First-principles data

Compound, Space group, Theory, B0 [GPa]
Cr2PdC, No. 160, DFT-r2SCAN, 155